Calculated properties

Calculations on a C atom (bonded to H and 2 C; one of 5 alike) of intact adsorbed SiPh(OMe)3 on dehydrated amorphous SiO2 with strained, exposed Si sites and 1.4 free OH/nm² (θ = 0.69 nm⁻²) with r2SCAN ΔSCF on r2SCAN+rVV10 geometries (remark: not checked against measurements; one small patch, and a learned potential made the glass; the surface is metastable, as it has a lower form; at best metastable, as a reacted form is lower) yield a core-level C 1s binding-energy shift (relative to C bonded to H and 2 C in gaseous SiPh(OMe)3, a mean over 5 such atoms) of 0.74 eV, an initial-state part of the C 1s shift (relative to C bonded to H and 2 C in gaseous SiPh(OMe)3, a mean over 5 such atoms) of 1.25 eV and a final-state (screening) part of the C 1s shift (relative to C bonded to H and 2 C in gaseous SiPh(OMe)3, a mean over 5 such atoms) of -0.51 eV.
With r2SCAN meta-GGA, we obtain for Ti_Hf in hafnium silicate (I4_1/amd) (net spin moment: 0 μB for charge 0, 1 μB for charge -1) (remark: such values missed their lab check) a structural relaxation energy of the q = 0 state from the atomic positions of the q = -1 state of 0.86 eV, a dimensionless Huang–Rhys coupling constant S for the defect relaxing in charge state 0 from its charge -1 geometry of 15, an effective vibrational energy ħΩ of the charge 0 state along the 0/-1 configuration coordinate of 47 meV, a structural relaxation energy of the q = -1 state from the atomic positions of the q = 0 state of 0.88 eV, a dimensionless Huang–Rhys coupling constant S for the defect relaxing in charge state -1 from its charge 0 geometry of 15 and an effective vibrational energy ħΩ of the charge -1 state along the 0/-1 configuration coordinate of 47 meV.
Calculations on C_Al-C_Al in corundum (alumina) (charge -2, Ci symmetry, local vibrational mode: the 2nd highest of 5, shared by the defect's C and C) with PBEsol at r2SCAN's lattice (remark: its lab check passed, but had no case like this) yield a ν_harm of 1468 cm⁻¹.
With rev-vdW-DF2, we obtain for an ordered monolayer of the phosphonic acid C12H24F3O3P (R-PO(OH)2 → RPO3H* + H*, R = 12,12,12-trifluorododecyl, H* on a surface anion) on clean rutile TiO2(110) (3.49 × 10¹⁴ molecules/cm², 2 per cell) (remark: this kind of calculation missed its lab check; sensitive to the slab's thickness; such changes were mostly too negative; protons moved, so the layer isn't quite the equation's product) a change in work function after coating, taken as the vacuum-level step with band bending neglected of -0.52 eV.
Calculations on the Σ3 (112)[1-10] symmetric tilt grain boundary in CsCl-type NiAl (pulled along its normal at 0 K with the lateral lattice held, 44-site bicrystal 4.0 Å across at its narrowest with boundaries 13 Å apart, 450 eV cutoff, strain counted from the clean bicrystal's length, tension positive) with RPBE yield a normal component of stress at 0% extension of -0.3 GPa, a normal component of stress at 3% extension of 6.2 GPa, a normal component of stress at 6% extension of 11.5 GPa, a normal component of stress at 9% extension of 15.7 GPa, a normal component of stress at 12% extension of 18.6 GPa and a normal component of stress at 15% extension of 20.3 GPa.
With r2SCAN+rVV10, we obtain for initially bare Mo(211), after adsorbing 16.5 S per nm² (0.97 nm² cell) (remark: a rebuilt layer, which a real surface needn't reach; from a provisional projection; r2SCAN+rVV10's magnetism here may be an artefact) an average S–Mo ICOHP of added S bonded to 3 Mo of -3.22 eV and a mean sulfur–molybdenum bond order (ICOBI) for added sulfur bound to 3 Mo of 0.60.
With r2SCAN molecular dynamics, we obtain for the recoil ejection of GeH from the surface of Si0.5Ge0.5(100), with OH on each dimer's Si and H on its Ge, on alternate sides of the row (kick along the outward normal to the group GeH as a whole, which has 2 Ge-Ge and 1 Ge-Si bonds to the surface and whose Ge lies 2.09 Å below the highest atom, 1.22 nm² cell at 0 K, one trajectory after a recoil of 8.068 eV) a potential energy change at 11.8 fs of 0.90 eV, a potential energy change at 23.8 fs of 2.57 eV, a potential energy change at 38.8 fs of 4.18 eV, a potential energy change at 57.61 fs of 4.33 eV, a potential energy change at 81.94 fs of 5.64 eV and a potential energy change at 108.11 fs of 5.44 eV.
With r2SCAN ΔSCF, we obtain for Va_O-La_Zr in HZO (Pc) (polar orthorhombic phase, Hf and Zr in alternate (001) planes, charge +1, on the O site with 2 Zr at 2.04 to 2.16 Å and 1 Hf at 2.13 Å, atom: O with 2 Hf at 2.10 to 2.22 Å, 1 Zr at 2.17 Å and 1 La at 2.45 Å, 2.4 Å from the defect) (remark: such values missed their lab check) an O 1s XPS chemical shift vs. the equivalent site in the defect-free crystal of -0.27 eV, an O 1s BE shift referenced to the mean over O sites in the pristine host of -0.05 eV, an initial-state component of the oxygen 1s XPS chemical shift, referenced to the same crystallographic site in the defect-free host of -0.24 eV and a final-state term of the O 1s CLS (referenced to the equivalent site in the defect-free bulk) of -0.03 eV.
Calculations on a near-interface C dangling bond backed by three Si, SiO2 on the polar faces of 4H-SiC, model 3 (0.7 Å into the 4H-SiC from interface 2, the C face, (000-1), of 4H-SiC against SiO2, total charge +1, reaction: C-H → bare C + H in a nearby bond) with r2SCAN + harmonic transition-state theory (remark: one path at one site in one model; the bonds that change differ from those named; only H's modes are counted; no tunnelling; the same calculation in HSE06 missed its lab check) yield a kf,H/kf,D at 125 °C of 3.4 and a kf,H/kf,D at 400 °C of 2.2.
With r2SCAN + Landauer transport, we obtain for substitutional Sn on Al sites at the Σ3 (111)[1-10] STGB in CsCl-structured RuAl (solute coverage 3.24 atoms/nm²) (remark: this method missed its lab check on pure metals' clean boundaries; may not be converged) a solute-induced increase in specific grain boundary resistance of -0.4 fΩ m², a specific resistance of 1.11 fΩ m², a mean electron reflectance of 60.5 % and a Landauer G/A of 0.5470 ×10¹⁵ S/m².
With ωB97M-V//ωB97X-D3(BJ), we obtain for the gas-phase dissociation MoO2H(iPr-amd)⁻ → Mo(O)H(iPr-amd)⁻ + O (iPr-amd: N,N'-diisopropylacetamidinato) (remark: not checked against measurements) a dissociation energy at 0 K of 6.54 eV.
Calculations on an O vacancy holding one H in amorphous In-Sc oxide (In:Sc = 5:1) (mean over sites) with HSE06 hybrid DFT (remark: a learned potential made the glass; not checked against measurements; leaves out levels buried in the valence band, so may be too shallow; some of its traps are shallow in r2SCAN, and may ionise in a larger cell) yield a filled Kohn-Sham defect level relative to the conduction band minimum, charge -1 of -0.95 eV.
With G0W0@ωB97X-D3(BJ)//ωB97X-D3(BJ), we obtain for gaseous InMe2(OH) (name: hydroxodimethylindium) (remark: not checked against measurements) an electron binding energy of occupied level 8, numbered downward from the highest with degenerate levels taken together of 24.1 eV, an electron binding energy of occupied level 9, numbered downward from the highest with degenerate levels taken together of 24.5 eV and an electron binding energy of occupied level 10, numbered downward from the highest with degenerate levels taken together of 29.1 eV.
With r2SCAN+rVV10, we obtain for an isolated Sb adatom on the clean, Ti-terminated TiN(111) surface (remark: not checked against measurements; the slab's magnetism may be an artefact) a ΔE_ads from the free atom (negative = exothermic) of -4.831 eV.
Calculations on Mg_4 cluster adsorbed on Rh(111) (best structure from the search, no reaction with the substrate) with RPBE (remark: the same calculation in r2SCAN+rVV10 missed its lab check) yield an energy gain per atom on clustering of isolated adatoms (positive if clustering is favourable) of -0.01 eV, a dissociation energy for loss of one atom as an isolated adatom of -0.07 eV, an energy per atom relative to the bulk metal of -0.73 eV, a binding energy per atom relative to free atoms (positive = bound) of 2.07 eV and a binding energy relative to separate adsorbed clusters of 2 and 2 atoms (positive if bound) of 0.00 eV.
With LAK on r2SCAN geometries, we obtain for an O atom (bonded to 2 In and 3 Zn; to 1 In and 3 Zn without the defect; 3.85 Å from the defect) at interstitial H (charge +1; as a hydroxyl; nearest metals Zn at 2.5 Å, Zn at 2.5 Å, Zn at 2.5 Å, Zn at 2.6 Å and Zn at 2.8 Å) in amorphous In-Ga-Zn-O (In:Ga:Zn = 5:1:6) (remark: such values missed their lab check; a learned potential made the glass; includes a lasting rearrangement of the glass) a ¹⁷O C_Q of -2.06 MHz.
Calculations on a Ga atom (bonded to 4 O; 3.69 Å from the defect) at an O vacancy holding two H (charge +2; as one H on metal and a hydroxyl; the missing O was bonded to 4 In; nearest metals In at 2.1 Å, In at 2.5 Å, In at 2.6 Å, In at 3.1 Å and In at 3.7 Å) in amorphous In-Ga-Zn-O (In:Ga:Zn = 3:1:1) with r2SCAN meta-GGA (remark: such values missed their lab check; a learned potential made the glass; the sign means little, as η is near 1) yield a C_Q(⁷¹Ga) of -22.6 MHz and an electric-field-gradient (EFG) asymmetry η of 0.93.
With optB88-vdW//rev-vdW-DF2, we obtain for the reaction SiH3Cl* → SiH2Cl* + H* on Si-terminated PtSi(011) (axes b < a < c) precovered with 17.7 Pt per nm² (1.58 nm² cell) (remark: the same calculation in rev-vdW-DF2 missed its lab check on clean surfaces' barriers; an adsorbed state may be short-lived; it may split as it lands; the path may rise further; only an estimate, as no saddle converged; further bonds break past the saddle; the top lies below the separated reactants or products) a forward barrier Ea,fwd, referenced to the adsorbed reactant of -0.03 eV.
With RPBE//rev-vdW-DF2, we obtain for the reaction Ru(hfac)2(CO)2* → Ru(hfac)(CO)2* + hfac* on Ru(0001) precovered with 3.8 NH per nm² (1.59 nm² cell, hfac: hexafluoroacetylacetonate) (remark: the clean surface was searched harder than the layer; DFT didn't follow the whole path; the clean surface's value is doubtful; it binds differently on the clean surface) an ETS(covered) − ETS(clean), both relative to the gas phase of 0.71 eV.
With RPBE//rev-vdW-DF2, we obtain for the reaction MoCl4* + Si* → MoCl3* + SiCl* on Si-terminated Mo3Si(110) precovered with 8.9 Si per nm² (1.35 nm² cell) an activation energy Ea (reference: reactants adsorbed separately) of 0.62 eV and an ETS(covered) − ETS(clean), both relative to the gas phase of 1.41 eV.
Calculations on a lattice As atom given an initial recoil energy in aluminum arsenide (F-43m) (struck atom bonded to 4 Al, 144 atoms per cell, 0 K, momentum transfer along [-0.2 -1 -0.57], 29° off the direction to a bonded atom, Al lying 2.1 Å downrange at a lateral offset of 1.2 Å) with r2SCAN molecular dynamics yield a maximum PKA displacement at a recoil energy of 20.6 eV of 3.99 Å, a maximum PKA displacement at a recoil energy of 24.8 eV of 5.08 Å, a maximum PKA displacement at a recoil energy of 27.1 eV of 5.31 Å and a maximum PKA displacement at a recoil energy of 29.7 eV of 6.37 Å.
With HSE06 (partly with r2SCAN force constants) + T-matrix, we obtain for As_Hf in monoclinic hafnium oxide (P2_1/c) (charge state +1) (remark: not checked against measurements; the defect's scattering is probably a little low; a charged defect's resonance can depend on the cell's size; the host's anharmonic force constants fit less well than usual) a minimum resonant phonon-scattering frequency, sharp or broad, from the phase shifts δ(ω) of 4.4 THz.
With r2SCAN + T-matrix and Boltzmann transport, we obtain for nitrogen vacancies in wurtzite indium nitride (q = +1, n_def = 1 × 10²⁰ cm⁻³, no scattering by free carriers) (remark: this method missed its lab check on dopants that give free carriers; the defect's scattering is probably a little low; a lower structure may have been missed; this charge state may not be the stable one) a 300 K lattice thermal conductivity k⊥c of 39.4 W/m-K and a κph(300 K) along c of 41.9 W/m-K.
With r2SCAN meta-GGA, we obtain for an O atom (bonded to 1 In and 2 Ga; 2.37 Å from the defect) at an O vacancy (charge +2; the missing O was bonded to 1 In and 2 Ga; nearest metals Ga at 2.1 Å, Ga at 2.2 Å, In at 2.3 Å, Ga at 3.2 Å and In at 3.5 Å) in amorphous In-Ga oxide (In:Ga = 2:1) (remark: such values missed their lab check; a learned potential made the glass) a ¹⁷O C_Q of 6.03 MHz and an electric-field-gradient (EFG) asymmetry η of 0.54.